Compound  Symmetry  System  Method  Remark  Result
NiAl  Pm-3m  self-supporting film (orientation (110), thickness 1.82 nm), 9 atomic layers thick, top surface covered by an ordered hydrogen overlayer at 8.6 atoms nm⁻²  PBEsol on rescaled r2SCAN geometries  -  density of states at the Fermi energy per conductor atom 0.421 states/(eV atom)
IrAl  Pm-3m  free-standing 1.48 nm thick (110) film, 7 atomic layers  PBEsol on rescaled r2SCAN geometries  -  density of states at the Fermi level 0.263 states/(eV atom)
Ru  P63/mmc  self-supporting film (orientation (10-10), thickness 0.7 nm), ordered nitrogen adlayer of 8.7 atoms per nm² on top of a slab of 6 atomic layers, each face cut at a plane of ruthenium 0.78 Å above the next plane  RPBE on rescaled r2SCAN geometries  functionals differ widely on its moments  density of states at the Fermi energy per conductor atom 1.20 states/(eV atom)
Al  Fm-3m  self-supporting film (orientation (100), thickness 1.2 nm), 6 monolayers  PBEsol on rescaled r2SCAN geometries  -  density of states at the Fermi level 0.415 states/(eV atom)
CoSi  P213  randomly distributed C interstitials, concentration of 3.1 per 100 host sites  LDA on PBEsol geometries  the interstitials may not be on their most stable site  density of states at the Fermi level 0.28 states/(eV atom)
CuAl2  I4/mcm  atomic site-swapping disorder, long-range atomic order -0.01, ordered limit 1, random limit 0  r2SCAN on PBEsol geometries  the lattice partly rebuilt itself on relaxing; a cell changed shape, which a film might not allow  density of states at the Fermi level 0.31 states/(eV atom); ΔE per atom with respect to the ideal crystal 0.125 eV/atom
TiAl  P4/mmm  free-standing 0.46 nm thick (111) film, indices of the four-atom cell, 2 atomic layers  PBEsol on rescaled r2SCAN geometries  a lower magnetic state may have been missed  density of states at the Fermi level 1.06 states/(eV atom)
Co  P63/mmc  randomly distributed O interstitials, concentration of 6.2 per 100 lattice sites, magnetic moments initialized parallel  r2SCAN on PBEsol geometries  this functional tends to overestimate metals' moments  density of states at the Fermi level 0.74 states/(eV atom)